First-principles data

[LDA] CaB2SnO6 (space group R-3): E_form = -2.66 eV per atom
[HSE06+D3(BJ)] In3GaSe3S (space group Pm, No. 6), ultrathin sheet, 2L (remark: doubtful): CBM depth below vacuum = 4.07 eV